Computed values

With r2SCAN+rVV10, we obtain for a free-standing (111) slab of monoclinic (P21/c) Hf0.5Zr0.5O2 with 6 cation layers (Hf/Zr alternating plane by plane, clean surfaces, 1 substitutional Sr at Hf sites with 1 O vacancy in a 49 Å² lateral cell, dopants in the second cation layer from the surface) (remark: not checked against measurements) a mean effective coordination number (ECoN) of Sr of 7.0, a mean strontium bond length ⟨d⟩ of 2.481 Å, an average Bader charge of Sr of 1.61 e, a shortest Sr–V_O distance of 3.54 Å and an average bond vector change in regions remote from the dopants of 0.02 Å.